Ga2AlN3 (P-3m1)
functional: PBEsol
compression modulus: 243 GPa

BaSrCu2S2F2 (P4mm)
functional: PBEsol
compression modulus: 73 GPa

Zr2S4Br3Cl (P1)
functional: HSE06+D3(BJ)
compression modulus: 26 GPa

Ag2Al (Fm-3m)
functional: PBEsol
compression modulus: 87 GPa

Fr2PI3Br2 (Cm)
functional: PBE0
compression modulus: 7 GPa

MgBeZn2O4 (P3m1)
functional: PBEsol
compression modulus: 145 GPa

Hg5S2Se2Te (R3m)
functional: PBEsol
compression modulus: 51 GPa

Zr3AgZn2 (P4mm)
functional: MACE-MPA-0 (machine-learned potential)
compression modulus: 90 GPa